Computed values

At the AM05 level, an ultrathin sheet of C (biaxially strained in plane by +0.8%) shows a softest optical mode frequency at q = 0 (negative if unstable) of 817.8 cm⁻¹.
At the PET-OMat-S (machine-learned potential) level, Ge<sub>3</sub>SiC in No. 160 shows a softest optical mode frequency at q = 0 (negative if unstable) of 51.80 cm⁻¹.
At the PET-OMAD-S (machine-learned potential) level, LiPt<sub>2</sub> in No. 227 shows a softest optical mode frequency at q = 0 (negative if unstable) of 37.36 cm⁻¹.
According to PBE, Al<sub>2</sub>O<sub>3</sub> in No. 160 (uniaxial strain ∥ [0001]: +1.6%) has a softest optical mode frequency at q = 0 (negative if unstable) of 215.1 cm⁻¹, a mean electronic dielectric constant ε<sub>∞</sub> of 3.288, an orientationally averaged refractive index in the long-wavelength limit of 1.813 and a Δn (n<sub>e</sub> − n<sub>o</sub>) of -0.028. Experiment gives unstrained Al2O3 (corundum, R-3c) a size of the birefringence of 0.008 (single crystal, visible). Experiment gives unstrained Al2O3 (phase not stated) an electronic permittivity of 3.13 and a refractive index of 1.76 (mean index).
According to SevenNet-l3i5 (machine-learned potential), SnSiO<sub>4</sub> in No. 20 has a softest optical mode frequency at q = 0 (negative if unstable) of 50.55 cm⁻¹.
At the MACE-MPA-0 (machine-learned potential) level, Co5Pd3 in P-6m2 shows a softest optical mode frequency at q = 0 (negative if unstable) of 39.58 cm⁻¹.
According to MACE-MPA-0 (machine-learned potential), Sn2FeNbO6 in P4/mmm has a softest optical mode frequency at q = 0 (negative if unstable) of -198.1 cm⁻¹.
According to PBEsol, VN in No. 194 (+0.5% (0001) biaxial strain) has a softest optical mode frequency at q = 0 (negative if unstable) of 251.9 cm⁻¹.
At the PET-MAD-S 1.6+D3(BJ) (machine-learned potential) level, Sb<sub>2</sub>Te<sub>3</sub> in No. 166 (+1% (0001) biaxial strain) shows a softest optical mode frequency at q = 0 (negative if unstable) of 50.38 cm⁻¹.
According to Stillinger-Weber (force field), wurtzite CdSe in P63mc (+1% uniaxial strain along [0001]) has a softest optical mode frequency at q = 0 (negative if unstable) of 73.44 cm⁻¹.
According to GFN1-xTB (tight binding), SiSn in Pmma has a softest optical mode frequency at q = 0 (negative if unstable) of 15.82 cm⁻¹.
At the PBEsol level, MoCoSi in No. 216 shows a softest optical mode frequency at q = 0 (negative if unstable) of 276.2 cm⁻¹.
According to GFN1-xTB (tight binding), GeSi<sub>9</sub> in No. 160 has a softest optical mode frequency at q = 0 (negative if unstable) of 60.68 cm⁻¹.
At the PET-OMat-S (machine-learned potential) level, Cs<sub>2</sub>MoNaF<sub>6</sub> in No. 225 (-1.2% (111) biaxial strain) shows a softest optical mode frequency at q = 0 (negative if unstable) of 66.65 cm⁻¹.
According to PBEsol, InCu2GaO4 in P-3m1 has a softest optical mode frequency at q = 0 (negative if unstable) of 41.25 cm⁻¹.
At the PBEsol level, MgGeN<sub>2</sub> in No. 156 (at p = 4 GPa) shows a softest optical mode frequency at q = 0 (negative if unstable) of 150.8 cm⁻¹.
According to SevenNet-0 (machine-learned potential), Sn<sub>2</sub>SrCaTi<sub>4</sub>O<sub>12</sub> in No. 139 has a softest optical mode frequency at q = 0 (negative if unstable) of -165.7 cm⁻¹.
At the PET-OMat-S (machine-learned potential) level, MgYAuCd in No. 216 shows a softest optical mode frequency at q = 0 (negative if unstable) of 65.42 cm⁻¹.
According to SevenNet-0 (machine-learned potential), HfWO<sub>5</sub> in No. 6 has a softest optical mode frequency at q = 0 (negative if unstable) of -56.76 cm⁻¹.
According to SevenNet-l3i5 (machine-learned potential), PbLaAlO<sub>4</sub> in No. 107 has a softest optical mode frequency at q = 0 (negative if unstable) of 45.89 cm⁻¹.
According to PET-OMat-S (machine-learned potential), LaAu in No. 63 (-0.5% (001) biaxial strain) has a softest optical mode frequency at q = 0 (negative if unstable) of 57.90 cm⁻¹.
At the PBEsol level, cubic SrCl<sub>2</sub> shows a softest optical mode frequency at q = 0 (negative if unstable) of 141.2 cm⁻¹, a mean electronic dielectric constant ε<sub>∞</sub> of 3.018, an orientationally averaged refractive index in the long-wavelength limit of 1.737 and a Δn (n<sub>e</sub> − n<sub>o</sub>) of 0.000. Experiment gives it an electronic permittivity of 2.72 (fluorite, low temperature) and a refractive index of 1.65 (at 589 nm).
At the PET-OMAD-S (machine-learned potential) level, Sn<sub>4</sub>C<sub>3</sub>Ge in No. 38 shows a softest optical mode frequency at q = 0 (negative if unstable) of 63.86 cm⁻¹.
At the RPBE level, fluorite-type PtAl<sub>2</sub> in No. 225 shows a softest optical mode frequency at q = 0 (negative if unstable) of 221.3 cm⁻¹.
At the r2SCAN level, AgNO<sub>2</sub> in No. 44 shows a softest optical mode frequency at q = 0 (negative if unstable) of 37.23 cm⁻¹.
At the PBEsol level, chalcopyrite MgSiP2 in I-42d (-0.8% uniaxial strain along [001]) shows a softest optical mode frequency at q = 0 (negative if unstable) of 114.7 cm⁻¹.
At the optB88-vdW level, ε-Fe (+0.5% (0001) biaxial strain) shows a softest optical mode frequency at q = 0 (negative if unstable) of 209.1 cm⁻¹.
According to PET-OMAD-S (machine-learned potential), B<sub>2</sub>NP in No. 160 (-0.75% (0001) biaxial strain) has a softest optical mode frequency at q = 0 (negative if unstable) of 284.2 cm⁻¹.
According to RPBE, ZnO in No. 136 (+2% [001] uniaxial strain, lateral dimensions fixed) has a softest optical mode frequency at q = 0 (negative if unstable) of 76.14 cm⁻¹.
At the PET-OMat-S (machine-learned potential) level, Hf<sub>3</sub>WO<sub>8</sub> in No. 21 shows a softest optical mode frequency at q = 0 (negative if unstable) of 106.8 cm⁻¹.
At the PET-OMat-S (machine-learned potential) level, VNi<sub>2</sub> in No. 139 shows a softest optical mode frequency at q = 0 (negative if unstable) of 204.9 cm⁻¹.
At the PBEsol level, 2H-CuInO<sub>2</sub> shows a softest optical mode frequency at q = 0 (negative if unstable) of 36.92 cm⁻¹.